Calculated properties

Within GGA-PBEsol, Mn substituting for Zn in chalcopyrite ZnSiAs2 (I-42d) (1 in 10) is found to have an energy of substitution of 1.10 eV. P_As in a sheet of AsInS₃ (1 in 4) was studied in r²SCAN, where its energy of substitution equals 0.24 eV. Pd substituting for Ti in L12 TiPt3 (Pm-3m) (1 in 8) was studied in GGA-PBEsol, where its energy of substitution equals 2.62 eV. N substituting for C (next to 6 Nb) in TiNbCAs (P-3m1) (1 in 8) was studied in PET-MAD-S 1.6 (machine-learned potential), where its energy of substitution equals -0.65 eV. Sn_Al in Al₃CuSi₂Y₃ (P31m, #157) (1 in 9) was studied in r²SCAN, where its energy of substitution equals 0.41 eV. Cd_Ta in L12 Rh₃Ta (1 in 8) was studied in HSE (remark: doubtful), where its energy of substitution equals 2.82 eV. Within MACE-MPA-0 (machine-learned potential), B substituting for O in La3GaO (Pm-3m) (1 in 8) is found to have an energy of substitution of 6.98 eV. Within rVV10, As_Al (12-fold site) in φ-Al₁₀Mn₃ (1 in 20) (remark: doubtful: it includes the strain energy of another functional's geometry) is found to have an energy of substitution of 1.00 eV.